MACE-MPA-0 (machine-learned potential) run on GaBiO4 (Cmmm) finished: polycrystalline shear modulus in the Voigt-Reuss-Hill approximation = 66.39 GPa, Young's modulus E in the Hill approximation = 173.6 GPa, Hill-averaged Poisson ratio = 0.307, longitudinal sound velocity vl (polycrystalline) = 5.594 km s⁻¹, isotropic aggregate VS = 2.950 km s⁻¹, Debye temperature (elastic) = 423.9 K
rVV10 run on C6H6Ga2F2O4 (P-1) finished: polycrystalline shear modulus in the Voigt-Reuss-Hill approximation = 10.09 GPa, Young's modulus E in the Hill approximation = 26.43 GPa, Hill-averaged Poisson ratio = 0.309
PBEsol run on Sr2GeO4 (Cmce), on the lattice of Sr2SnO4 finished: polycrystalline shear modulus in the Voigt-Reuss-Hill approximation = 46.66 GPa, Young's modulus E in the Hill approximation = 107.2 GPa, Hill-averaged Poisson ratio = 0.149, longitudinal sound velocity vl (polycrystalline) = 4.761 km s⁻¹, isotropic aggregate VS = 3.059 km s⁻¹, Debye temperature (elastic) = 407.0 K
PET-OMat-S (machine-learned potential) run on NiPdLa₂Sb₂ (P-6m2, #187) finished: polycrystalline shear modulus in the Voigt-Reuss-Hill approximation = 29.07 GPa, Young's modulus E in the Hill approximation = 77.51 GPa, C11 = 136.8 GPa, C12 = 85.39 GPa, C13 = 54.28 GPa, C33 = 81.08 GPa
SOGGA run on wurtzite HgS (P6₃mc, #186) finished: polycrystalline shear modulus in the Voigt-Reuss-Hill approximation = 15.53 GPa, Young's modulus E in the Hill approximation = 42.99 GPa, C11 = 84.44 GPa, C12 = 54.92 GPa, C13 = 45.90 GPa, C33 = 94.02 GPa
MACE-MPA-0 (machine-learned potential) run on NiCoSrP₂ (F222, #22), F222 ordering finished: polycrystalline shear modulus in the Voigt-Reuss-Hill approximation = 31.44 GPa, Young's modulus E in the Hill approximation = 82.19 GPa, max. Γ phonon freq. (computed cell) = 321.6 cm⁻¹, total energy with respect to the I-4m2-ordered phase = -6.800 meV per atom, Hill-averaged Poisson ratio = 0.307, longitudinal sound velocity vl (polycrystalline) = 4.649 km s⁻¹
SevenNet-0 (machine-learned potential) run on Co3NiGe4 (C2/m) finished: polycrystalline shear modulus in the Voigt-Reuss-Hill approximation = 40.43 GPa, Young's modulus E in the Hill approximation = 109.7 GPa, Hill-averaged Poisson ratio = 0.357, longitudinal sound velocity vl (polycrystalline) = 4.732 km s⁻¹, isotropic aggregate VS = 2.231 km s⁻¹, Debye temperature (elastic) = 314.4 K
SevenNet-l3i5 (machine-learned potential) run on Co₂PdCuO₄ (P2/m, #10) finished: polycrystalline shear modulus in the Voigt-Reuss-Hill approximation = 33.83 GPa, Young's modulus E in the Hill approximation = 92.61 GPa, Hill-averaged Poisson ratio = 0.369, longitudinal sound velocity vl (polycrystalline) = 5.040 km s⁻¹, isotropic aggregate VS = 2.297 km s⁻¹, Debye temperature (elastic) = 342.6 K